Calculated properties

Task: estimate the r2SCAN ΔSCF on r2SCAN+rVV10 geometries result for a surface P atom (bonded to In, and to F and Cl of the adsorbate; 1.8 Å above the adsorbate-free surface's top heavy atom) beside reacted ClF3 (split into Cl (on In and P), 2 × F (on In) and F (on P)) on clean InP(110) surface (surface concentration Γ = 0.68 nm⁻²) (remark: its lab check passed, but had no case like this; other products may be lower; less sure, as electrons probably drifted into a level that the hole pulls down).
Answer: P 2p3/2 BE (vs. E_vac of the adsorbate-free surface, one-point calibration to experiment) 136.57 eV, phosphorus 2p3/2 core-electron binding energy shift (ΔCEBE) from the same level in the substrate 3.25 eV and P 2p3/2 core-level shift from the substrate line (final-state part only) 0.97 eV